Simulation summary

Calculations on orthorhombic NbReP2 [No. 25] with PET-OMAD-S (machine-learned potential) yield a volume of 14.5 Å³ per atom. With PET-MAD-S 1.6 (machine-learned potential), we obtain for tetragonal Hf2CN [No. 129] (superlattice with 2/2 periodicity) a volume of 12.1 Å³ per atom.